Within BEEF-vdW, the (110) surface of Ti5Co3Al2 [P4/mmm] (8.1 Å film) (remark: doubtful) is found to have a vacuum work function of 4.3 eV.

The (100) surface of PdAuAgIn [I-4m2] (8.3 Å film) was studied in optPBE-vdW, where its vacuum work function equals 4.6 eV.

Within mTASK, the (111) surface of Mg6Bi2N [Fm-3m] (15.6 Å film) is found to have a vacuum work function of 2.7 eV.

A (010)-oriented surface of orthorhombic ScZr4In intermetallic [Cmmm] (21.2 Å thick layer) was studied in HSE06 hybrid DFT, where its vacuum work function equals 3.8 eV.

The (11-20) surface of HfNb2VN4 [P3m1] (7.4 Å film) was studied in r2SCAN meta-GGA (remark: doubtful), where its vacuum work function equals 3.7 eV.

Within DFT (PBEsol), a (001)-oriented surface of monoclinic Ti3Rh2Pt2 intermetallic [C2/m] (6.3 Å thick layer) is found to have a vacuum work function of 4.6 eV.

Within r2SCAN+SOC, a (0001)-oriented surface of hexagonal Mg3Hf3Zr intermetallic [P63/m] (7.4 Å thick layer) is found to have a vacuum work function of 4.0 eV.

A substitutional iron impurity at the platinum site in a sheet of platinum sulfide (PtS2) (Fe doping level: 8.33%) was studied in DFT (PBEsol), where its vacuum work function equals 5.8 eV.